crystal; symmetry; case; theory; remark; result
Nb2SnMoSe8; Pmm2; -; rev-vdW-DF2; -; enthalpy of formation -0.5 eV atom⁻¹
Ti5Pt3Ni2Ge5; C2; at 15 GPa; HSE06 hybrid DFT; -; computed minimum direct band gap 1.319 eV
C₄₀H₄₂; No. 2; external pressure of 1 GPa; HSE06+D3(BJ); -; me* 2.55 mₑ
ordered Sc₀.₂₅In₀.₂₅Al₀.₅N; No. 156; -2% strain applied along the [0001] axis; GW (G₀W₀@PBEsol); -; computed minimum direct band gap 2.933 eV
Ga₂AgMn; No. 123; -; DFT (PBEsol); without LO-TO splitting; ω_max(Γ) 257 cm^-1
MnCu₂AgSe₄; No. 1; -; MACE-MPA-0 (machine-learned potential); -; "transverse acoustic velocity vT in polycrystalline form 1.488 km s⁻¹; elastic Debye temperature θD 176.0 K"
PtCu3Al4; Im-3m; -; HSE06 hybrid DFT; without LO-TO splitting; ω_max(Γ) 329 cm^-1
C₁₂H₃₆Br₂P₄Tc; No. 121; external pressure of 2 GPa; rVV10; -; computed bandgap 0.0 eV